hexagonal Ta₂MoN₃ [P6̄2m] was studied in PET-OMAD-S (machine-learned potential), where its bulk elastic modulus equals 314 GPa.
cubic ordered SrTe₀.₇₅S₀.₂₅ [Pm3̄m] was studied in DFT-PBEsol, where its bulk elastic modulus equals 38 GPa.
Within DFT-HSE06, tetragonal Pt₁₀CdSbSi₂ [I4/mmm] is found to have a bulk elastic modulus of 220 GPa.
CrMn3Ni2 [Amm2] was studied in MACE-MPA-0 (machine-learned potential), where its bulk elastic modulus equals 83 GPa.
Ir21Al2Cd [Immm] was studied in PET-MAD-S 1.6 (machine-learned potential), where its bulk elastic modulus equals 256 GPa.
monoclinic LuScGe₂ [Pm] was studied in DFT-HSE06, where its bulk elastic modulus equals 93 GPa.
orthorhombic V₃MoRu₁₂ [Imm2] was studied in PET-OMAD-S (machine-learned potential), where its bulk elastic modulus equals 283 GPa.
Within DFT-r2SCAN, rhombohedral ordered In₀.₅Al₀.₅Se [R3m] is found to have a bulk elastic modulus of 49 GPa.
MgRuO4 [P2/c] was studied in MACE-MPA-0 (machine-learned potential), where its bulk elastic modulus equals 114 GPa.
tetragonal Mg₂NiAg [P4/mmm] was studied in DFT-PBEsol, where its bulk elastic modulus equals 83 GPa.
Within DFT-r2SCAN, tetragonal CdZnSiGeAs₄ [I4̄] is found to have a bulk elastic modulus of 69 GPa.
Within PET-MAD-S 1.6 (machine-learned potential), Sc4RhPd3 [P4/mmm] is found to have a bulk elastic modulus of 108 GPa.
BaAl4O7 [Pmn21] was studied in SevenNet-l3i5+D3(BJ) (machine-learned potential), where its bulk elastic modulus equals 49 GPa.
orthorhombic CuBiO₃ [Pnma] was studied in MACE-MPA-0 (machine-learned potential), where its bulk elastic modulus equals 76 GPa.
orthorhombic Ti₃NbAl₆Pt₆ [Pmm2] was studied in DFT-PBEsol, where its bulk elastic modulus equals 172 GPa.
Within DFT-PBEsol, monoclinic Ga₆PSb₅ [C2] is found to have a bulk elastic modulus of 56 GPa.